DFT results

When a C atom (in C9H27N3Sn; bonded to 3 H and C; one of 2 alike) of reacted Sn(iPr)(NMe2)3 (turned into C9H27N3Sn (with H2 from the slab, on O)) on α-cristobalite SiO2 (101) with silanol number αOH = 4.9 nm⁻² (single silanols) (coverage 0.61 × 10¹⁴ cm⁻²) is calculated with PBEsol ΔSCF on r2SCAN+rVV10 geometries (remark: its lab check passed, but had no case like this; other products may be lower), the core-level C 1s binding energy (from the vacuum level of the adsorbate-free surface, calibrated to one measured line) is 290.37 eV.

We ran HSE06 ΔSCF on r2SCAN+rVV10 geometries on a C atom (in C4H12NSi; bonded to N and 3 C) of the adsorbed product of the step O-H* + SiH2(NHtBu)2 → O-SiH2(NHtBu)* + tBuNH2 on surface-hydroxylated (0001) α-Al2O3 (areal density of bridging OH = 15.3 nm⁻²) (coverage 0.73 × 10¹⁴ cm⁻²) (remark: its lab check passed, but had no case like this; the product may have lower forms) and found that its core-level C 1s binding energy (from the vacuum level of the adsorbate-free surface, calibrated to one measured line) is 290.75 eV.

When a C atom (in C3H9HfNO; bonded to 3 H and N) of the adsorbed product of the step (O)2Hf(NEtMe)2* + H2O → (O)2Hf(NEtMe)(OH)* + HNEtMe (earlier: Hf(NEtMe)4 binds at O-H and loses NEtMe as HNEtMe, then the grafted group loses NEtMe as HNEtMe to another O-H) on hydroxylated monoclinic HfO2(-111), with 2.3 terminal OH and 2.3 bridging OH per nm² (coverage 0.76 per nm²) is calculated with PBEsol ΔSCF on r2SCAN+rVV10 geometries (remark: its lab check passed, but had no case like this; the product may have lower forms), the core-level C 1s binding energy (from the vacuum level of the adsorbate-free surface, calibrated to one measured line) is 290.57 eV.

We ran PBEsol ΔSCF on r2SCAN+rVV10 geometries on a C atom (in C6H14NSi; bonded to H, N and 2 C; one of 2 alike) of reacted SiH3(NiPr2) (split into C6H14NSi (on Ir) and 3 × H (on Ir)) on bare Ir(111) (coverage 0.98 per nm²) (remark: its lab check passed, but had no case like this; other products may be lower; the hole is probably overscreened in this small cell; a charge-transfer final state, so the main line may lie higher) and found that its core-level C 1s binding energy (from the Fermi level, calibrated to one measured line) is 285.95 eV.